Calculated properties

We ran PBE+D3(BJ) on a two-dimensional (2D) nanosheet of H2O6P2Zr in P-3m1, No. 164 (2-layer stack) and found that its vertical distance between the top and bottom atoms is 11.56 Å and its mean interlayer distance is 5.468 Å. We ran GGA-PBE on the point defect Al_Si (site 2 of 7) in C6GeSi7 in Cm, No. 8 (x_Al = 7.14%) and found that its average DOS within approximately ±0.4 eV of the Fermi level is 0.025 states/eV per atom. When the (11-20) facet of CuPt-ordered GaInP2 in R3m, No. 160 (film 6.1 angstroms in thickness) is calculated with HSE06@PBE, the E_vac − E_VBM is 5.71 eV. When a two-dimensional (2D) nanosheet of cadmium iodide in R3m, No. 160 (3-layer stack) is calculated with PBE+D3(BJ), the E_vac − E_VBM is 6.23 eV. We ran PBE0 on the point defect Ti_Sc in scandium tantalate in C2/c, No. 15 (substituted fraction x = 1/4) and found that its calculated energy separation between the highest filled and lowest empty states is 3.492 eV, its cell spin magnetic moment is 1 Bohr magnetons and its largest local magnetic moment (spin contribution) is 0.732 Bohr magnetons. We ran GGA-PBE on the (010) facet of Fe3Pd in Cmmm, No. 65 (film 8.4 angstroms in thickness) and found that its mean nearest-neighbor separation is 2.497 Å, its distance between the top and bottom atomic planes of the slab is 6.932 Å and its shortest interatomic contact is 2.441 Å. When the (010) facet of FeB-type zirconium monogermanide (film 7.9 angstroms in thickness) is calculated with DFT-LDA, the work function Φ is 3.79 eV. When the point defect Pt_Ni in NiSc in P4/mmm, No. 123 (25% Pt-doped, under +3% (001) epitaxial strain) is calculated with rev-vdW-DF2, the average DOS within approximately ±0.4 eV of the Fermi level is 0.702 states/eV per atom.